Calculated properties

- amorphous InGaZnO_x (In/Ga/Zn molar ratio 1/3/2), Zn atom (neighbours O at 1.97, 1.97, 2.01 and 2.10 Å; nearest metal Ga at 3.11 Å; 3.7 Å from the defect) at an O vacancy with one H 3.9 Å away (charge 0; as H on metal; the missing O was bonded to 2 Ga and 1 Zn; the metals nearest to the vacant site are Zn at 1.4 Å, Ga at 1.9 Å, Ga at 2.3 Å, Zn at 3.1 Å and Zn at 3.7 Å): r2SCAN (remark: a learned potential made the glass; this form is never the stable one in HSE06) net s spin on the atom (in its PAW sphere) 0.003 electrons, net p spin on the atom (in its PAW sphere) 0.004 electrons, net d spin on the atom (in its PAW sphere) 0.003 electrons